Within the Wannier-Mott model (on r²SCAN's masses and permittivity), In2GeS (I-42d) (remark: by the Wannier-Mott model) is found to have a binding energy of the lowest-lying singlet exciton with one-shot GW energies of 0.003 eV.